DFT results

the reaction H2* → 2 H* on Ru(10-15) precovered with 2.4 PhEt per nm² (1.69 nm² cell, PhEt: ethylbenzene) was studied in harmonic transition-state theory on rev-vdW-DF2 (remark: this method missed its lab check on clean surfaces' barriers; getting through the layer probably has a higher barrier; no saddle, as the path falls straight to the products), where its log10 of the reverse rate coefficient in s⁻¹ per surface site at 300 °C, for unit coverages of the reacting species equals 1.5 and its log10 of the reactive sticking coefficient at 300 °C, neglecting site blocking by the layer equals -1.9. Within harmonic transition-state theory on RPBE//rev-vdW-DF2, the reaction Co(CH3CH(CH3)NCHCNCH(CH3)CH3)* → Co* + CH3CH(CH3)NCHCNCH(CH3)CH3* on Co/Si-terminated CoSi(100) precovered with 12.8 Si per nm² (A = 1.56 nm²) (remark: the surface itself rearranges; the layer rearranges into a higher form than its reference, and a lower one may exist; the path may rise further; only an estimate, as no saddle converged) is found to have a log10 of the reverse rate coefficient in s⁻¹ per surface site at 300 °C, for unit coverages of the reacting species of -3.6. the decomposition of HCOOH* to HCOO* + H* over Ir(111) in the presence of coadsorbed cyclopentadienyl (Cp) at 1.9 nm⁻² (A = 1.61 nm²) was studied in harmonic transition-state theory on RPBE//rev-vdW-DF2 (remark: the layer has a lower arrangement that the search missed), where its log10 of the reverse rate coefficient in s⁻¹ per surface site at 300 °C, for unit coverages of the reacting species equals 8.5. Within harmonic transition-state theory on optB88-vdW//rev-vdW-DF2, the reaction Rh(cod)(Cp)* → Rh(cyclo[CCHCHCHCH])(cod)* + H* on Rh(100) (cod: 1,5-cyclooctadiene) (remark: the same calculation in rev-vdW-DF2 missed its lab check on barriers; an adsorbate's ring lies on the surface, and has nearly left its metal) is found to have a log10 of the reverse rate coefficient in s⁻¹ per surface site at 300 °C, for unit coverages of the reacting species of -13.5.